compound	symmetry	method	cell volume per atom [Å³ per atom]
Co2Ni3Cu	P-3m1, no. 164	MACE-MPA-0 (machine-learned potential)	11.1